{"compound": "calcium chloride (CaCl2)", "space_group": "Fm-3m", "system": "(110) face, slab thickness = 9.4 Å", "method": "PBE", "E_vac − E_VBM [eV]": 6.30}
{"compound": "magnesium cadmium zinc sulfide (Mg2CdZnS4)", "space_group": "P3m1", "system": "(11-20) face, slab thickness = 10.1 Å", "method": "PBE", "calculated bandgap energy [eV]": 2.47}
{"compound": "cubic Li3Bi", "space_group": "Fm-3m", "system": "Pb substituting for Li (next to 4 Bi and 4 Li), 1 in 24", "method": "PBEsol", "remark": "doubtful", "net spin magnetization integrated over the cell [Bohr magnetons]": 0.327, "maximum local spin moment [Bohr magnetons]": 0.012}
{"compound": "TiSnS2Se2", "space_group": "P2/m", "method": "LDA", "formation energy [eV atom⁻¹]": -0.79}
{"compound": "1T-HfS2", "system": "two-dimensional structure, 2-layer slab", "method": "HSE06", "conduction band minimum below the vacuum level [eV]": 4.95}
{"compound": "strontium titanium tantalum oxide (Sr2TiTaO6)", "space_group": "P4/mmm", "system": "Ba_Sr, 1 in every 8 substituted", "method": "PBEsol", "substitutional energy [eV]": 0.19}
{"compound": "zirconium silver copper silicide (Zr2AgCuSi4)", "space_group": "P-4m2", "system": "Pt_Ag, 1 in every 4 substituted", "method": "PBEsol", "electronic DOS in a window of about ±0.4 eV centered on the Fermi energy [states/eV per atom]": 0.392}
{"compound": "rhenium silver chloride (ReAg2Cl6)", "space_group": "R-3", "method": "rev-vdW-DF2", "maximum local spin moment [Bohr magnetons]": 2.260}